| Compound | Symmetry | Method | Result |
|---|---|---|---|
| AlLa$_{4}$Zn$_{2}$ | R$\bar{3}$m | DFT-HSE06 | volume 29.5 Å³/atom |
| Al$_{5}$Ni$_{3}$PtRu | P4mm | DFT-r2SCAN | density of states within about 0.2 eV of the Fermi level 0.397 states/eV per atom |